First-principles data

Calculations on a substitutional vanadium impurity at the niobium site in niobium oxyphosphate (NbPO₅) (space group P4/nmm, No. 129) (substituted fraction x = 1/4) with DFT (LDA) (remark: doubtful: it includes the strain energy of another functional's geometry) yield a substitution energy of 2.3 eV.

With DFT-HSE06, we obtain for Sc substituting for W in 2H-WTe2 (space group P63/mmc) (1 in 8) (remark: doubtful) a net spin moment of the cell of 1 μB and a largest spin moment on one atom of 0.234 μB.